GeBi2Te4, 2D form, +1% biaxial strain in its plane by MACE-MPA-0 (machine-learned potential) => lowest Γ-point phonon frequency excluding acoustic modes (imaginary reported as negative) 25.41 cm^-1